{"formula": "Sc4AlN5", "sg": "R-3m", "case": "Hg substituting for Al, 1 in 4", "xc": "DFT-PBEsol", "cell spin magnetic moment [Bohr magnetons]": 0.938, "largest single-site spin moment (m_max) [Bohr magnetons]": 0.125}
{"formula": "Bi3SbSe3Te3", "sg": "P1, No. 1", "case": "Ti_Bi center (site 1 of 3), site fraction 1/9", "xc": "DFT (LDA)", "remark": "doubtful: the moment doesn't fit the electron count, so bands are partly filled on this k-mesh", "cell spin magnetic moment [Bohr magnetons]": 0.700, "largest single-site spin moment (m_max) [Bohr magnetons]": 0.652}
{"formula": "In3GaTeSe3", "sg": "P3m1", "case": "Ge substituting for Ga (site 2 of 2), 16.7% Ge", "xc": "vdW-DF2", "remark": "doubtful", "cell spin magnetic moment [Bohr magnetons]": 0.247, "largest single-site spin moment (m_max) [Bohr magnetons]": 0.046}
{"formula": "Ga3AlO6", "sg": "R3", "case": "neutral Ga vacancy (site 3 of 3), 40-atom cell", "xc": "DFT-PBEsol", "cell spin magnetic moment [Bohr magnetons]": 2.999, "largest single-site spin moment (m_max) [Bohr magnetons]": 0.379}
{"formula": "In2GaAlN4", "sg": "Cm, No. 8", "case": "v_Al⁰ center, 32-atom supercell", "xc": "DFT-PBE", "remark": "doubtful: the moment doesn't fit the electron count, so bands are partly filled on this k-mesh", "cell spin magnetic moment [Bohr magnetons]": 2.855, "largest single-site spin moment (m_max) [Bohr magnetons]": 0.502}
{"formula": "tetragonal BTO", "sg": "P4mm, No. 99", "case": "v_Ti⁰ center, 40-atom supercell", "xc": "DFT-PBEsol", "cell spin magnetic moment [Bohr magnetons]": 3.944, "largest single-site spin moment (m_max) [Bohr magnetons]": 0.469}
{"formula": "SiGe5N8", "sg": "Pm", "case": "neutral N vacancy (site 1 of 8), 28-atom cell", "xc": "DFT-PBEsol", "remark": "doubtful", "cell spin magnetic moment [Bohr magnetons]": 0.445, "largest single-site spin moment (m_max) [Bohr magnetons]": 0.065}
{"formula": "Ge2SiN4", "sg": "R3m, No. 160", "case": "v_Si⁰ center (6-fold site), 28-atom supercell", "xc": "DFT-PBE", "cell spin magnetic moment [Bohr magnetons]": 3.996, "largest single-site spin moment (m_max) [Bohr magnetons]": 0.223}
{"formula": "ordered Al0.75Ga0.25P", "sg": "P-43m, No. 215", "case": "Ge_Ga center, site fraction 1/4", "xc": "DFT-HSE06", "remark": "doubtful", "cell spin magnetic moment [Bohr magnetons]": 0.250, "largest single-site spin moment (m_max) [Bohr magnetons]": 0.005}
{"formula": "GaAs", "sg": "Cmc21", "case": "neutral As vacancy, under +1% of biaxial strain in the (10-10) plane, 32-atom cell", "xc": "DFT-PBEsol", "remark": "doubtful", "cell spin magnetic moment [Bohr magnetons]": 0.133, "largest single-site spin moment (m_max) [Bohr magnetons]": 0.010}
{"formula": "Li3Sb", "sg": "Fm-3m", "case": "neutral Sb vacancy, 32-atom cell", "xc": "DFT (LDA)", "remark": "doubtful: the moment doesn't fit the electron count, so bands are partly filled on this k-mesh", "cell spin magnetic moment [Bohr magnetons]": 0.776, "largest single-site spin moment (m_max) [Bohr magnetons]": 0.018}
{"formula": "Cd8SSe4Te3", "sg": "P3m1, No. 156", "case": "Au_Cd center (site 7 of 8), dopant: Au, 4.17%", "xc": "DFT-PBE", "remark": "doubtful: the moment doesn't fit the electron count, so bands are partly filled on this k-mesh", "cell spin magnetic moment [Bohr magnetons]": 0.529, "largest single-site spin moment (m_max) [Bohr magnetons]": 0.066}
{"formula": "Ba2ScTaO6", "sg": "Amm2, No. 38", "case": "Cl_O center (next to 2 Ta), site fraction 1/18", "xc": "RPBE", "remark": "doubtful", "cell spin magnetic moment [Bohr magnetons]": 0.111, "largest single-site spin moment (m_max) [Bohr magnetons]": 0.014}
{"formula": "Ca2SnO4 (calcium orthostannate)", "sg": "Pbam, No. 55", "case": "Bi_Sn center, site fraction 1/4", "xc": "DFT (LDA)", "remark": "doubtful", "cell spin magnetic moment [Bohr magnetons]": 0.498, "largest single-site spin moment (m_max) [Bohr magnetons]": 0.084}
{"formula": "K3Cl2Br", "sg": "P-6m2, No. 187", "case": "Br_i⁰ center, 24-atom supercell", "xc": "DFT-PBE", "remark": "doubtful", "cell spin magnetic moment [Bohr magnetons]": 0.333, "largest single-site spin moment (m_max) [Bohr magnetons]": 0.104}
{"formula": "GaAlSb2", "sg": "R3m", "case": "neutral Al-on-Sb antisite (next to 3 Al and 1 Ga), 28-atom cell", "xc": "DFT-PBE", "remark": "doubtful", "cell spin magnetic moment [Bohr magnetons]": 0.220, "largest single-site spin moment (m_max) [Bohr magnetons]": 0.011}